Calculated properties

Calculations on the transformation of H2O2 plus SiH(GeH3)2(SiH3) into H2O plus Si(OH)(GeH3)2(SiH3) under aqueous conditions (solutes in molecular (undissociated) form, 1 M in pure water, implicit solvation only) with r2SCAN-D4/SMD//B3LYP-D4 (remark: checked against only a few measurements) yield a Gibbs energy of reaction at 25 °C of -391.3 kJ/mol.

Calculations on the aqueous reaction H2O2 + GeF(GeH3)3 → H2O + GeF(GeH3)2(OGeH3) (undissociated molecules at 1 mol/L in pure water, no explicit solvent) with ωB97M-V/C-PCM//B3LYP-D4 (remark: checked against only a few measurements) yield a Gibbs energy of reaction at 25 °C of -361.5 kJ/mol.